## unsupported 5-cation-layer Hf0.5Zr0.5O2 (-111) slab cleaved from the monoclinic P21/c phase, interleaved Hf and Zr planes, top and bottom surfaces each with 1 HF adsorbed per 44 Å² cell
r2SCAN+rVV10 results
remark: not checked against measurements; sensitive to the arrangement of H
mean bond length of OH with 2 nearest-neighbour cations at the face of higher vacuum energy: 2.17 Å
average net Bader charge of OH with 2 cation neighbors at the higher-vacuum-level surface: -0.68 e

## theta-Al2O3 (001) slab model (space group C2/m, 6 cation layers, no substrate), 2×1 slab supercell, top and bottom each binding 3 H2O per 34 Å² cell, (hkl) in the 11.8 × 2.9 × 5.6 Å setting
r2SCAN+rVV10 results
remark: not checked against measurements; some molecules are loosely bound and turn easily; sensitive to the arrangement of H
average bond length d of OH with 2 cation neighbors on the lower-vacuum-level side: 1.85 Å
mean Bader charge on OH coordinated to 2 cations on the lower-vacuum-level side: -0.85 e
mean Bader charge of H2O bound to no cations (at the face with the lower vacuum level): 0.00 e

## free-standing (100) slab of nonpolar orthorhombic (Pbcn) HfO2 with 6 cation layers, 1 adsorbed HF per face per 30 Å² surface unit cell, indices based on a 4.9 × 5.7 × 5.2 Å unit cell
r2SCAN+rVV10 results
remark: not checked against measurements
average M–OH bond length for surface OH coordinated to 2 cations: 2.10 Å
average q_Bader of surface OH bound to 2 cations: -0.65 e

## freestanding (111)-oriented ZrO2 thin film 5 cation layers thick, cut from the ferroelectric orthorhombic Pca2_1 phase, polar axis along c, 4 H2O adsorbed on each surface and 1 H⁺ transferred from the positive to the negative surface per 46 Å² cell
r2SCAN+rVV10 results
remark: not checked against measurements
average M–(μ_2-OH) bond length at the P− surface: 2.22 Å
average Bader charge of OH coordinated to 2 cations on the negatively polarized surface: -0.71 e
mean Bader charge of H2O bound to no cations (at the polarization's negative face): -0.01 e
mean bond distance to the cation for 1-coordinate H2O on the negatively polarised face: 2.35 Å
avg. Bader partial charge of H2O (bound to 1 cation, negative polar surface): 0.00 e

## freestanding (101)-oriented rutile TiO2 (P42/mnm) film 6 cation layers thick, 2×1 slab model with a 50 Å² cross section, 7 H2O added to each of its two faces
r2SCAN+rVV10 results
remark: not checked against measurements; some molecules are loosely bound and turn easily; sensitive to the arrangement of H
mean bond length of OH with 2 nearest-neighbour cations at the face of higher vacuum energy: 2.00 Å
average net Bader charge of OH with 2 cation neighbors at the higher-vacuum-level surface: -0.61 e
mean Bader charge of H2O bound to no cations (at the face with the higher vacuum level): 0.01 e
average bond distance d_avg on the higher-vacuum-level face for H2O coordinated by 1 cation: 2.15 Å
average Bader charge of H2O bonded to 1 cation on the surface with the higher vacuum level: 0.02 e

## substrate-free cubic CeO2 film (Fm-3m fluorite phase, (100) orientation, 6 cation layers), 2 H2O adsorbed on each surface per 29 Å² cell
r2SCAN+rVV10 results
remark: not checked against measurements
average M–OH bond length for surface OH coordinated to 2 cations: 2.37 Å
average q_Bader of surface OH bound to 2 cations: -0.63 e